Calculated properties

amorphous organosilicate dielectric (SiCOH) with a CH2 bridge fraction of 0.25 (model composition Si32C16O48H32), reaction Si-O + H2 → Si-H + H-O of one molecule with one Si-O bond, one bond selected for low ETS, r = 1.63 Å, θ(Si–O–Si) = 138°, nearest neighbors of attacked Si: 3 O and 1 C, of leaving O: 2 Si; transition-state theory on r2SCAN+rVV10 (remark: not checked against measurements; the glass is a bond-switching model; no tunnelling or back reaction); common logarithm of the preexponential factor A in s⁻¹ (T = 900 °C, zero-point contribution included) 9.2
borosilicate glass with four B to 15 Si (modelled as Si30B8O72), reaction B-O + H2O → B-OH + H-O of one molecule with one B-O bond, at one 1.37 Å bond picked for a low transition state, with the attacked B bonded to 3 O, and the leaving O to 1 B and 1 Si at an angle of 124° to the bond; transition-state theory on r2SCAN+rVV10 (remark: not checked against measurements; the glass is a bond-switching model; no tunnelling or back reaction); common logarithm of the preexponential factor A in s⁻¹ (T = 25 °C, zero-point contribution included) 14.8; base-10 logarithm of the unimolecular rate constant in s⁻¹ for reaction of the pre-reactive complex at 400 °C 7.6; base-10 logarithm of the per-bond reaction rate in s⁻¹ under equilibrium with the gas phase (p = 1 bar, T = 400 °C) 3.0; common logarithm of the preexponential factor A in s⁻¹ (T = 400 °C, zero-point contribution included) 13.8; base-10 logarithm of the unimolecular rate constant in s⁻¹ for reaction of the pre-reactive complex at 900 °C 9.9; base-10 logarithm of the per-bond reaction rate in s⁻¹ under equilibrium with the gas phase (p = 1 bar, T = 900 °C) 3.9
methylated silica glass (SiCOH) with three Si atoms for every two methyl groups (simulation cell Si27C18O45H54), reaction Si-CH3 + H2 → Si-H + CH4 of one molecule with one Si-CH3 bond, scission of one 1.84 Å bond chosen for its low-lying transition state, with 3 O and 1 C around the attacked silicon and 3 H and 1 Si around the leaving carbon, whose other bonds lie 110°, 111° and 112° from it; transition-state theory on r2SCAN+rVV10 (remark: not checked against measurements; the glass is a bond-switching model; other bonds change too; no tunnelling or back reaction); common logarithm of the preexponential factor A in s⁻¹ (T = 25 °C, zero-point contribution included) 9.6; base-10 logarithm of the unimolecular rate constant in s⁻¹ for reaction of the pre-reactive complex at 400 °C -12.8; base-10 logarithm of the per-bond reaction rate in s⁻¹ under equilibrium with the gas phase (p = 1 bar, T = 400 °C) -15.5; common logarithm of the preexponential factor A in s⁻¹ (T = 400 °C, zero-point contribution included) 9.7; base-10 logarithm of the unimolecular rate constant in s⁻¹ for reaction of the pre-reactive complex at 900 °C -3.4; base-10 logarithm of the per-bond reaction rate in s⁻¹ under equilibrium with the gas phase (p = 1 bar, T = 900 °C) -6.0
methylated silica glass (SiCOH) with equal numbers of methyl groups and Si atoms (simulation cell Si22C22O33H66), reaction Si-O + NH3 → Si-NH2 + H-O of one molecule with one Si-O bond, at a typical Si–O–Si linkage of 133°, breaking bond 1.63 Å, target Si bonded to 3 O and 1 C, leaving O to 2 Si; transition-state theory on r2SCAN+rVV10 (remark: not checked against measurements; the glass is a bond-switching model; no tunnelling or back reaction); common logarithm of the preexponential factor A in s⁻¹ (T = 900 °C, zero-point contribution included) 11.2
a-SiCN:H with 39 at.% H (modeled as Si36N22C28H54), reaction Si-CH3 + H2O → Si-OH + CH4 of one molecule with one Si-CH3 bond, single site chosen for a low-energy product: bond length 1.85 Å, Si under attack with 2 N and 2 C neighbors, departing C with 3 H and 1 Si neighbors and angles to the bond of 108°, 110° and 114°; transition-state theory on r2SCAN+rVV10 (remark: not checked against measurements; the glass is a bond-switching model; no tunnelling or back reaction); common logarithm of the preexponential factor A in s⁻¹ (T = 900 °C, zero-point contribution included) 11.8
P-doped amorphous SiO2 (PSG) with eight Si atoms for every P atom (simulation cell Si32P4O74), reaction Si-O + HCl → Si-Cl + H-O of one molecule with one Si-O bond, a single typical 1.61 Å bond between the attacked Si (bound to 4 O) and the leaving O (bound to 2 Si, bond angle 158°); transition-state theory on r2SCAN+rVV10 (remark: not checked against measurements; the glass is a bond-switching model; no tunnelling or back reaction); common logarithm of the preexponential factor A in s⁻¹ (T = 900 °C, zero-point contribution included) 11.8
amorphous HfO2, reaction Hf-O + H2 → Hf-H + H-O of one molecule with one Hf-O bond, at one 1.92 Å bond picked for a low transition state, with the attacked Hf bonded to 7 O, and the leaving O to 2 Hf at an angle of 113° to the bond; transition-state theory on r2SCAN+rVV10 (remark: not checked against measurements; a learned potential made the glass; other bonds change too; the attacked bond doesn't fully break; a higher saddle may lie on the way; no tunnelling or back reaction); common logarithm of the preexponential factor A in s⁻¹ (T = 25 °C, zero-point contribution included) 13.2; common logarithm of the preexponential factor A in s⁻¹ (T = 400 °C, zero-point contribution included) 12.7; common logarithm of the preexponential factor A in s⁻¹ (T = 900 °C, zero-point contribution included) 12.5
amorphous SiOCN with 11 at.% H (Si40O40N18C10H14 model), reaction Si-C + HF → Si-F + H-C of one molecule with one Si-C bond, at a representative 1.86 Å Si–C bond, attacked Si coordinated by 2 O, 1 N and 1 C, leaving C by 2 H and 2 Si at 109°, 110° and 112° to the bond; transition-state theory on r2SCAN+rVV10 (remark: not checked against measurements; the glass is a bond-switching model; no tunnelling or back reaction); common logarithm of the preexponential factor A in s⁻¹ (T = 25 °C, zero-point contribution included) 14.1; base-10 logarithm of the unimolecular rate constant in s⁻¹ for reaction of the pre-reactive complex at 400 °C 1.5; base-10 logarithm of the per-bond reaction rate in s⁻¹ under equilibrium with the gas phase (p = 1 bar, T = 400 °C) -4.1; common logarithm of the preexponential factor A in s⁻¹ (T = 400 °C, zero-point contribution included) 13.0; base-10 logarithm of the unimolecular rate constant in s⁻¹ for reaction of the pre-reactive complex at 900 °C 6.1; base-10 logarithm of the per-bond reaction rate in s⁻¹ under equilibrium with the gas phase (p = 1 bar, T = 900 °C) 0.1
a-SiCN:H with 21 at.% H (modeled as Si46N32C26H28), reaction Si-H + H2O → Si-OH + H2 of one molecule with one Si-H bond, for one typical Si–H bond of length 1.46 Å, with Si bound to 1 H and 3 N and the departing H bound to 1 Si; transition-state theory on r2SCAN+rVV10 (remark: not checked against measurements; the glass is a bond-switching model; other bonds change too; no tunnelling or back reaction); common logarithm of the preexponential factor A in s⁻¹ (T = 25 °C, zero-point contribution included) 15.1; common logarithm of the preexponential factor A in s⁻¹ (T = 400 °C, zero-point contribution included) 13.9; common logarithm of the preexponential factor A in s⁻¹ (T = 900 °C, zero-point contribution included) 13.6
Si4O5N2 (amorphous), reaction Si-O + HF → Si-F + H-O of one molecule with one Si-O bond, for one reaction site picked to give a low-energy product, where O joining 2 Si at 91° is displaced from Si bonded to 2 O and 2 N, breaking a 1.65 Å bond; transition-state theory on r2SCAN+rVV10 (remark: not checked against measurements; a learned potential made the glass; the attacked bond doesn't fully break; no tunnelling or back reaction); common logarithm of the preexponential factor A in s⁻¹ (T = 900 °C, zero-point contribution included) 12.8
a-SiC:H with 42 at.% H (modeled as Si40C44H60), reaction Si-CH3 + H2O → Si-OH + CH4 of one molecule with one Si-CH3 bond, attack at Si in 4-fold C coordination, breaking a typical 1.89 Å bond to C, which has 3 H and 1 Si nearest neighbors and bond angles of 104°, 109° and 122° with that bond; transition-state theory on r2SCAN+rVV10 (remark: not checked against measurements; the glass is a bond-switching model; no tunnelling or back reaction); common logarithm of the preexponential factor A in s⁻¹ (T = 25 °C, zero-point contribution included) 12.7; base-10 logarithm of the unimolecular rate constant in s⁻¹ for reaction of the pre-reactive complex at 400 °C -6.5; base-10 logarithm of the per-bond reaction rate in s⁻¹ under equilibrium with the gas phase (p = 1 bar, T = 400 °C) -9.6; common logarithm of the preexponential factor A in s⁻¹ (T = 400 °C, zero-point contribution included) 11.6; base-10 logarithm of the unimolecular rate constant in s⁻¹ for reaction of the pre-reactive complex at 900 °C 0.8; base-10 logarithm of the per-bond reaction rate in s⁻¹ under equilibrium with the gas phase (p = 1 bar, T = 900 °C) -3.2
BPSG oxide with atomic ratios B/Si = 3/14 and P/Si = 2/14 (simulation cell Si28B6P4O75), reaction Si-O + H2 → Si-H + H-O of one molecule with one Si-O bond, attack on the Si of an SiO4 unit at one 1.61 Å bond chosen for a low saddle point, leaving O shared by 2 Si with a bridging angle of 149°; transition-state theory on r2SCAN+rVV10 (remark: not checked against measurements; the glass is a bond-switching model; other bonds change too; no tunnelling or back reaction); common logarithm of the preexponential factor A in s⁻¹ (T = 900 °C, zero-point contribution included) 11.6
H-free amorphous silicon oxycarbide with 9 at.% C (Si42C10O64 model), reaction Si-C + NH3 → Si-NH2 + H-C of one molecule with one Si-C bond, reaction at Si having 2 Si–O and 2 Si–C bonds, cleaving a representative 1.89 Å bond to C that is 4-fold coordinated by Si at 84°, 103° and 112° to the cleaved bond; transition-state theory on r2SCAN+rVV10 (remark: not checked against measurements; the glass is a bond-switching model; other bonds change too; includes the molecule's move from another atom, where it may react more easily; no tunnelling or back reaction); common logarithm of the preexponential factor A in s⁻¹ (T = 25 °C, zero-point contribution included) 15.6; base-10 logarithm of the unimolecular rate constant in s⁻¹ for reaction of the pre-reactive complex at 400 °C -8.7; common logarithm of the preexponential factor A in s⁻¹ (T = 400 °C, zero-point contribution included) 14.1; base-10 logarithm of the unimolecular rate constant in s⁻¹ for reaction of the pre-reactive complex at 900 °C 0.6; common logarithm of the preexponential factor A in s⁻¹ (T = 900 °C, zero-point contribution included) 13.6
amorphous SiO2 with one OH group per six Si atoms (Si36O75H6 model), reaction Si-O + HF → Si-F + H-O of one molecule with one Si-O bond, a single typical 1.62 Å bond between the attacked Si (bound to 4 O) and the leaving O (bound to 2 Si, bond angle 131°); transition-state theory on r2SCAN+rVV10 (remark: not checked against measurements; the glass is a bond-switching model; the attacked bond doesn't fully break; no tunnelling or back reaction); common logarithm of the preexponential factor A in s⁻¹ (T = 25 °C, zero-point contribution included) 14.0; base-10 logarithm of the unimolecular rate constant in s⁻¹ for reaction of the pre-reactive complex at 400 °C 8.0; base-10 logarithm of the per-bond reaction rate in s⁻¹ under equilibrium with the gas phase (p = 1 bar, T = 400 °C) -1.3; common logarithm of the preexponential factor A in s⁻¹ (T = 400 °C, zero-point contribution included) 13.3; base-10 logarithm of the unimolecular rate constant in s⁻¹ for reaction of the pre-reactive complex at 900 °C 10.1; base-10 logarithm of the per-bond reaction rate in s⁻¹ under equilibrium with the gas phase (p = 1 bar, T = 900 °C) 1.6
carbon-doped oxide (SiCOH) with one CH3 for every three Si (amorphous Si30C10O55H30 model), reaction Si-O + H2 → Si-H + H-O of one molecule with one Si-O bond, for one reaction site picked to give a low-energy product, where O joining 2 Si at 145° is displaced from Si bonded to 3 O and 1 C, breaking a 1.63 Å bond; transition-state theory on r2SCAN+rVV10 (remark: not checked against measurements; the glass is a bond-switching model; no tunnelling or back reaction); common logarithm of the preexponential factor A in s⁻¹ (T = 25 °C, zero-point contribution included) 9.7; base-10 logarithm of the unimolecular rate constant in s⁻¹ for reaction of the pre-reactive complex at 400 °C -9.9; base-10 logarithm of the per-bond reaction rate in s⁻¹ under equilibrium with the gas phase (p = 1 bar, T = 400 °C) -13.2; common logarithm of the preexponential factor A in s⁻¹ (T = 400 °C, zero-point contribution included) 9.7; base-10 logarithm of the unimolecular rate constant in s⁻¹ for reaction of the pre-reactive complex at 900 °C -1.7; base-10 logarithm of the per-bond reaction rate in s⁻¹ under equilibrium with the gas phase (p = 1 bar, T = 900 °C) -4.8
SiN:H (Si-rich, amorphous, H content 13 at.%, model Si52N56H16), reaction Si-N + H2 → Si-H + H-N of one molecule with one Si-N bond, one bond chosen for a low-lying TS, d(Si–N) = 1.85 Å, ∠Si–N–Si = 110° and 131° from this bond, 4 N on the attacked Si, 3 Si on the leaving N; transition-state theory on r2SCAN+rVV10 (remark: not checked against measurements; the glass is a bond-switching model; no tunnelling or back reaction); common logarithm of the preexponential factor A in s⁻¹ (T = 900 °C, zero-point contribution included) 10.4
Zn2SiO4 (amorphous), reaction Si-O + HF → Si-F + H-O of one molecule with one Si-O bond, one site chosen for a low-lying TS, bond length 1.64 Å, attacked Si neighbors: 4 O, leaving O neighbors: 1 Si + 2 Zn, angles to the bond: 108°, 125°; transition-state theory on r2SCAN+rVV10 (remark: not checked against measurements; a learned potential made the glass; other bonds change too; the molecule is no longer intact at the start; rough, as the saddle's unstable mode wasn't resolved; a higher saddle may lie on the way; no tunnelling or back reaction); common logarithm of the preexponential factor A in s⁻¹ (T = 25 °C, zero-point contribution included) 12.0; common logarithm of the preexponential factor A in s⁻¹ (T = 400 °C, zero-point contribution included) 12.6; common logarithm of the preexponential factor A in s⁻¹ (T = 900 °C, zero-point contribution included) 12.8
amorphous silicon oxyfluoride (SiOF) whose F atomic fraction is 7% (represented by Si36F8O68), reaction Si-F + HCl → Si-Cl + HF of one molecule with one Si-F bond, single 1.58 Å bond chosen as typical, d(Si–F) = 1.58 Å and d(Si–O) = 1.60, 1.60, 1.63 Å at the attacked Si, leaving F coordinated to 1 Si; transition-state theory on r2SCAN+rVV10 (remark: not checked against measurements; the glass is a bond-switching model; no tunnelling or back reaction); common logarithm of the preexponential factor A in s⁻¹ (T = 25 °C, zero-point contribution included) 12.9; base-10 logarithm of the unimolecular rate constant in s⁻¹ for reaction of the pre-reactive complex at 400 °C -1.4; base-10 logarithm of the per-bond reaction rate in s⁻¹ under equilibrium with the gas phase (p = 1 bar, T = 400 °C) -6.4; common logarithm of the preexponential factor A in s⁻¹ (T = 400 °C, zero-point contribution included) 12.2; base-10 logarithm of the unimolecular rate constant in s⁻¹ for reaction of the pre-reactive complex at 900 °C 4.2; base-10 logarithm of the per-bond reaction rate in s⁻¹ under equilibrium with the gas phase (p = 1 bar, T = 900 °C) -1.3
Si44N62H26 supercell representing amorphous SiN:H with 20 at% H, reaction Si-H + H2O → Si-OH + H2 of one molecule with one Si-H bond, cleavage of one 1.48 Å bond chosen for a low-lying product, between an attacked Si bonded to 1 H and 3 N and a leaving H bonded to 1 Si; transition-state theory on r2SCAN+rVV10 (remark: not checked against measurements; the glass is a bond-switching model; no tunnelling or back reaction); common logarithm of the preexponential factor A in s⁻¹ (T = 900 °C, zero-point contribution included) 12.0
amorphous ZrO2, reaction Zr-O + H2O → Zr-OH + H-O of one molecule with one Zr-O bond, at one 2.02 Å bond picked as typical, with the attacked Zr bonded to 7 O, and the leaving O to 3 Zr at angles of 107° and 145° to the bond; transition-state theory on r2SCAN+rVV10 (remark: not checked against measurements; a learned potential made the glass; other bonds change too; includes the molecule's move from another atom, where it may react more easily; rough, as the saddle's unstable mode wasn't resolved; the attacked bond doesn't fully break; no tunnelling or back reaction); common logarithm of the preexponential factor A in s⁻¹ (T = 25 °C, zero-point contribution included) 12.4; common logarithm of the preexponential factor A in s⁻¹ (T = 400 °C, zero-point contribution included) 13.1; common logarithm of the preexponential factor A in s⁻¹ (T = 900 °C, zero-point contribution included) 13.5
sp²-bonded amorphous BN, reaction B-N + HF → B-F + H-N of one molecule with one B-N bond, for one representative 1.46 Å B–N bond, attacked B coordinated by 3 N, leaving N by 3 B, at 121° and 129° to the breaking bond; transition-state theory on r2SCAN+rVV10 (remark: not checked against measurements; the glass is a bond-switching model; no tunnelling or back reaction); common logarithm of the preexponential factor A in s⁻¹ (T = 900 °C, zero-point contribution included) 12.4
Al2O3 (amorphous), reaction Al-O + H2O → Al-OH + H-O of one molecule with one Al-O bond, for one representative 1.78 Å Al–O bond, attacked Al coordinated by 5 O, leaving O by 3 Al, at 129° and 136° to the breaking bond; transition-state theory on r2SCAN+rVV10 (remark: not checked against measurements; a learned potential made the glass; other bonds change too; includes the molecule's move from another atom, where it may react more easily; rough, as the saddle's unstable mode wasn't resolved; the attacked bond doesn't fully break; a higher saddle may lie on the way; no tunnelling or back reaction); common logarithm of the preexponential factor A in s⁻¹ (T = 25 °C, zero-point contribution included) 13.8; common logarithm of the preexponential factor A in s⁻¹ (T = 400 °C, zero-point contribution included) 13.1; common logarithm of the preexponential factor A in s⁻¹ (T = 900 °C, zero-point contribution included) 12.8
Si2N2O (amorphous), reaction Si-N + NH3 → Si-NH2 + H-N of one molecule with one Si-N bond, attack at Si bearing 1 O and 3 N, one 1.69 Å bond chosen as representative, leaving N attached to 3 Si with its other bonds 90° and 156° from it; transition-state theory on r2SCAN+rVV10 (remark: not checked against measurements; a learned potential made the glass; rough, as the saddle's unstable mode wasn't resolved; the attacked bond doesn't fully break; a higher saddle may lie on the way; no tunnelling or back reaction); common logarithm of the preexponential factor A in s⁻¹ (T = 900 °C, zero-point contribution included) 13.2
Zr2Al2O7 (amorphous), reaction Al-O + NH3 → Al-NH2 + H-O of one molecule with one Al-O bond, local environment of one typical 1.78 Å bond: 5 O around the attacked Al, 2 Al and 1 Zr around the leaving O, whose remaining bonds make 95° and 136° with that bond; transition-state theory on r2SCAN+rVV10 (remark: not checked against measurements; a learned potential made the glass; other bonds change too; the attacked bond doesn't fully break; no tunnelling or back reaction); common logarithm of the preexponential factor A in s⁻¹ (T = 25 °C, zero-point contribution included) 15.5; common logarithm of the preexponential factor A in s⁻¹ (T = 400 °C, zero-point contribution included) 14.2; common logarithm of the preexponential factor A in s⁻¹ (T = 900 °C, zero-point contribution included) 13.9